Calculated properties

Formula; Symmetry; Method; Remark; Enthalpy of formation [eV per atom]
AgAlCoO₃; Imm2; DFT (r2SCAN); "not the ground state; doubtful: it includes the strain energy of another functional's geometry"; -1.64